Density: calculated and measured

### cubic Laves phase GdAl2
| source | value | notes |
|---|---|---|
| DFT-PBE | 5.66 g/cm³ | calculated |
| DFT-PBEsol | 5.84 g/cm³ | calculated |
| DFT (r2SCAN) | 5.72 g/cm³ | calculated |
| expt. | 5.689 g/cm³ | X-ray density |

### Li2CuO2 (Immm)
| source | value | notes |
|---|---|---|
| DFT-PBE | 3.606 g/cm³ | calculated |
| DFT (r2SCAN) | 3.75 g/cm³ | calculated |
| hybrid DFT (HSE06) | 3.74 g/cm³ | calculated |
| expt. | 3.68 g/cm³ | single crystal, X-ray diffraction |

### Sr2InSbO6 (Fm-3m)
| source | value | notes |
|---|---|---|
| DFT (r2SCAN) | 6.24 g/cm³ | calculated |
| expt. | 6.34 g/cm³ | cubic |

### PrH2 (Fm-3m)
| source | value | notes |
|---|---|---|
| DFT-PBE | 5.52 g/cm³ | calculated |
| DFT (r2SCAN) | 5.53 g/cm³ | calculated |
| expt. | 5.65 g/cm³ | - |

### defect chalcopyrite CdIn2Te4 (I-4)
| source | value | notes |
|---|---|---|
| hybrid DFT (HSE06) | 5.55 g/cm³ | calculated |
| DFT (r2SCAN) | 5.56 g/cm³ | calculated |
| DFT (LDA) | 6.063 g/cm³ | calculated |
| expt. | 5.9 g/cm³ | defect chalcopyrite |
| expt. | 5.8 g/cm³ | - |

### MgAs4 (P41212)
| source | value | notes |
|---|---|---|
| HSEsol | 4.73 g/cm³ | calculated |
| DFT (r2SCAN) | 4.58 g/cm³ | calculated |
| r2SCAN+rVV10 | 4.65 g/cm³ | calculated |
| expt. | 4.62 g/cm³ | - |

### Pb (Fm-3m)
| source | value | notes |
|---|---|---|
| DFT (r2SCAN) | 11.03 g/cm³ | calculated |
| DFT-PBE | 10.74 g/cm³ | calculated |
| DFT-PBEsol | 11.45 g/cm³ | calculated |
| expt. | 11.3 g/cm³ | cubic close-packed |
| expt. | 11.35 g/cm³ | at STP |
| expt. | 11.34 g/cm³ | at STP |
| expt. | 11.36 g/cm³ | 293 K, rolled |

### NH4BPO4F (P213)
| source | value | notes |
|---|---|---|
| DFT (r2SCAN) | 2.15 g/cm³ | calculated |
| expt. | 2.168 g/cm³ | cubic, X-ray density |